Calculated properties

Within r2SCAN+rVV10, the (0 0 1) surface of Ge₃S₂Se (space group P2₁/m) (S termination above Ge) is found to have a tensile surface stress averaged over directions of 0.4 N/m.

Within r2SCAN meta-GGA, the (1 0 0) surface of Ga₃IrRh₂ (space group P4/mmm) (a half-occupied layer of Ga termination above Rh₂Ir) is found to have an outer atoms move out from slab middle (Ga) of -0.24 Å.

Al at the Zr position (Al_{Zr}) in GeO₄Zr (space group I4₁/a) was studied in r2SCAN with HSE06 band edges (remark: further charges may be stable), where its transition level above valence band (+3/-1) equals 1.16 eV and its transition level below conduction band (+3/-1) equals 4.61 eV.

The complex formed by a F vacancy and a H interstitial defect (V_{F}–Hᵢ) in CaF₂ (space group Fm-3m) was studied in HSE06 hybrid DFT (remark: the atom fills the vacancy), where its metastable transition level above valence band (+1/0) equals 3.52 eV and its metastable transition level below conduction band (+1/0) equals 5.93 eV.

Within HSE06 hybrid DFT, the complex formed by Al at the Si position and Cl at the C position (Al_{Si}–Cl_{C}) in 4H-CSi (space group P6₃mc) is found to have a binding energy (positive if they attract) (Fermi level at the valence band's top) of 1.82 eV, a binding energy (positive if they attract) (Fermi level at mid-gap) of 1.98 eV, a binding energy (positive if they attract) (Fermi level at the conduction band's bottom) of 0.63 eV and a binding energy (positive if they attract) (between neutral defects) of 3.68 eV.

F on Se's site in Ag2B2SeS3 (space group C2) was studied in HSE06 hybrid DFT, where its transition level above valence band (+1/0) equals 1.62 eV, its transition level below conduction band (+1/0) equals 1.13 eV, its transition level above valence band (0/-1) equals 1.74 eV and its transition level below conduction band (0/-1) equals 1.01 eV.

Within r2SCAN meta-GGA, a neutral Mg vacancy (V_{Mg}) in AsMgNa (space group P4/nmm) (in the magnesium-rich limit) is found to have a unrelaxed formation energy of 3.60 eV and a change of net moment of 1.8 μB.

Within r2SCAN meta-GGA, a neutral Sr vacancy (V_{Sr}) in O₄RhSr₂ (space group I4₁/acd) (in the strontium-rich limit) is found to have a unrelaxed formation energy of 8.36 eV and a change of net moment of 2 μB.

Ni at the Mg position (Ni_{Mg}) in GeMgN₂ (space group I-42d) was studied in HSE06 hybrid DFT, where its transition level above valence band (+1/0) equals 0.79 eV, its transition level below conduction band (+1/0) equals 3.17 eV, its transition level above valence band (0/-1) equals 3.46 eV and its transition level below conduction band (0/-1) equals 0.50 eV.

Within r2SCAN with HSE06 band edges, a Li interstitial defect (Liᵢ) in Wadsley–Roth Nb₉O₂₅P (space group I-4) (under the most favorable growth conditions for the defect) (remark: further charges may be stable; By its imaginary polar vibration the perfect crystal would distort at 0 K, and these numbers are for the undistorted form) is found to have a formation energy with Fermi level in mid gap of -1.19 eV.

N at the O position (N_{O}) in As₂O₈SrZn₂ (space group P2₁/c) (4e (0.28, 0.63, 0.0)) was studied in r2SCAN with HSE06 band edges, where its unpaired electrons (charge +1) equals 2, its unpaired electrons (charge 0) equals 1 and its unpaired electrons (charge -1) equals 0.00.

Within r2SCAN meta-GGA, a neutral O vacancy (V_{O}) in Ca₂Nb₂O₇ (space group P2₁) (2a position, fractional coordinates 0.37, 0.73, 0.11, oxygen-rich environment) is found to have a formation energy of 5.82 eV.

double perovskite FeMoO₆Sr₂ (space group I4/m) was studied in r2SCAN meta-GGA, where its site moments (Fe) equals 3.73 μB and its site moments (Mo) equals -0.29 μB.

An Ag antisite on the Sr site (Ag_{Sr}) in AgAsO₄Sr (space group Cmcm) (at the chemical potentials of the host's decomposition phases) was studied in r2SCAN with HSE06 band edges (remark: further charges may be stable), where its formation energy with Fermi level at valence band top (charge 0) equals 0.38 eV and its formation energy with Fermi level at valence band top (charge -1) equals 1.75 eV.

Within r2SCAN meta-GGA, the (001) surface of tetragonal double perovskite Sr2CdWO6 (space group I4/m) (ending in O over 2 Sr, from the bulk band edges) is found to have an electron affinity of 0.97 eV.

Within r2SCAN with HSE06 band edges, Sn vacancy in Ga4SnS7 (space group Pc) (remark: further charges may be stable) is found to have a unpaired electrons (charge +2) of 0.00, a unpaired electrons (charge -1) of 1 and a unpaired electrons (charge -2) of 0.00.

Within r2SCAN with HSE06 band edges, O vacancy in Hf3GeO8 (space group I-42m) (site 8i at 0.21 0.21 0.41) is found to have a zero phonon line (hole capture at charge +1) of 3.32 eV, a relaxation energy (hole capture at charge +1) of 2.30 eV, a mean phonon energy (hole capture at charge +1) of 33 meV, a lower bound on the Huang Rhys factor (hole capture at charge +1) of 70.7, a classical barrier to nonradiative capture (hole capture at charge +1) of 0.11 eV and an emission peak if radiative (hole capture at charge +1) of 1.02 eV.

The (0 1 0) surface of LiNdO₆Ti₂ (space group Pmc2₁) (2 O termination above O and Li) was studied in r2SCAN meta-GGA, where its outer atoms move out from slab middle (O) equals -0.21 Å.

Within r2SCAN+rVV10 with HSE06 band edges, Sb at the Te position (Sb_{Te}) in InTe (space group R-3m) is found to have a transition level above valence band (0/-1) of 0.03 eV and a transition level below conduction band (0/-1) of 0.93 eV.

The (1 1 0) surface of IrNi₇ (space group Fm-3m) (a half-occupied layer of Ni termination above Ni₃Ir) was studied in r2SCAN meta-GGA, where its tensile surface stress averaged over directions equals 2.1 N/m.

Within r2SCAN meta-GGA, the (10-10) surface of SZn (space group P3m1) (Zn₂S₂ termination above Zn₃S₃, from the bulk band edges) is found to have an electron affinity of 3.78 eV. Experiment gives SZn (phase not stated) an electron affinity of 3.9 eV (300 K).

Within r2SCAN meta-GGA, a neutral Bi vacancy (V_{Bi}) in Ba₃BiO₆Sr (space group R-3) (3b position, fractional coordinates (0, 0, 0.5), bismuth-rich conditions) is found to have a formation energy of 1.55 eV.

Within r2SCAN with HSE06 band edges, Nb at the Zr position (Nb_{Zr}) in CaO₈TeZr₂ (space group Cmmm) is found to have a unpaired electrons (charge +1) of 0.00, a unpaired electrons (charge 0) of 1 and a unpaired electrons (charge -1) of 0.00.

The (20-1) surface of Ba2SnF8 (space group C2/m) (ending in F over F and Ba) was studied in r2SCAN meta-GGA, where its surface energy equals 0.35 J/m².